When Co5CuTi6 [Cmmm, orthorhombic] (+2% biaxial strain in the (100) plane) is calculated with r2SCAN (remark: doubtful), the energy relative to the unstrained cell is 9.430 meV/atom and the mean in-plane stress, positive in tension is 5.359 GPa.

When Sc2Bi2TeSe [P4mm] (+1% biaxial strain in the (100) plane) is calculated with HSE03, the energy relative to the unstrained cell is 1.410 meV/atom and the mean in-plane stress, positive in tension is 0.936 GPa.

When α-cristobalite GeO2 (+2% uniaxial strain along [100], other dimensions held) is calculated with PBEsol, the energy relative to the unstrained cell is 0.645 meV/atom and the uniaxial stress, positive in tension is 0.826 GPa.

We ran PET-OMat-S (machine-learned potential) on V2FeCo3 [C2, monoclinic] (+3% biaxial strain in the (001) plane) and found that its energy relative to the unstrained cell is 21.67 meV/atom and its mean in-plane stress, positive in tension is 9.598 GPa.

When AlGaPbBr6 [R3, rhombohedral] (+1% uniaxial strain along [11-20], other dimensions held) is calculated with SevenNet-0+D3(BJ) (machine-learned potential), the energy relative to the unstrained cell is 0.210 meV/atom and the uniaxial stress, positive in tension is 0.196 GPa.

When Ba3Cu6SiGe2 [C2/m, monoclinic] (+1.5% biaxial strain in the (001) plane) is calculated with PBEsol (remark: doubtful), the energy relative to the unstrained cell is 5.574 meV/atom.

When In3Ga4AlP8 [Pm, monoclinic] (+6.75% shear strain between [100] and [010]) is calculated with GFN1-xTB (tight binding), the energy relative to the unstrained cell is 7.916 meV/atom and the shear stress is 1.608 GPa.

We ran r²SCAN-L on Sc4C3 [I-43d, cubic] (-2.4% biaxial strain in the (110) plane) and found that its energy relative to the unstrained cell is 12.49 meV/atom and its mean in-plane stress, positive in tension is -6.032 GPa.

When W3Pb [Pm-3n] (+1.5% biaxial strain in the (111) plane) is calculated with PET-OMat-S (machine-learned potential), the energy relative to the unstrained cell is 5.023 meV/atom and the mean in-plane stress, positive in tension is 3.000 GPa.

When vacancy-ordered double perovskite Cs2PtCl6 (+1.6% uniaxial strain along [110], other dimensions held) is calculated with WC, the energy relative to the unstrained cell is 0.551 meV/atom and the uniaxial stress, positive in tension is 0.362 GPa.

When GaS [R-3m] (+2.4% uniaxial strain along [11-20], other dimensions held) is calculated with PET-OMAD-S+D3(BJ) (machine-learned potential), the energy relative to the unstrained cell is 4.033 meV/atom and the uniaxial stress, positive in tension is 2.550 GPa.

When BaAl2O4 [P6322, hexagonal] (-2.4% biaxial strain in the (0001) plane) is calculated with MACE-MPA-0 (machine-learned potential), the energy relative to the unstrained cell is 10.52 meV/atom and the mean in-plane stress, positive in tension is -4.676 GPa.

When Ti2CuAl2 [I4mm, tetragonal] (+2% biaxial strain in the (001) plane) is calculated with EAM (force field), the energy relative to the unstrained cell is 2.512 meV/atom and the mean in-plane stress, positive in tension is 1.121 GPa.

When shandite-type Ni3In2Se2 (+1% biaxial strain in the (0001) plane) is calculated with MACE-MPA-0 (machine-learned potential), the energy relative to the unstrained cell is 1.185 meV/atom and the mean in-plane stress, positive in tension is 1.050 GPa.

We ran MACE-MPA-0 (machine-learned potential) on Hf6CoSe2 [P-62m, hexagonal] (+1.6% uniaxial strain along [1-100]) and found that its energy relative to the unstrained cell is 1.586 meV/atom and its uniaxial stress, positive in tension is 1.701 GPa.

When TiNbN2 [P4/mmm, tetragonal] (+0.8% biaxial strain in the (001) plane) is calculated with mBEEF (remark: doubtful), the energy relative to the unstrained cell is 2.259 meV/atom.